First-principles data

crystal  space group  functional  shear modulus [GPa]  Young's modulus [GPa]  Poisson ratio  density [g/cm³]  hydrostatic bulk modulus [GPa]  universal anisotropy index
trigonal Ba$_2$Pd$_4$GaSn  P$\bar{3}$m1  r2SCAN  20.9  56.1  0.34  7.39  57.3  1.2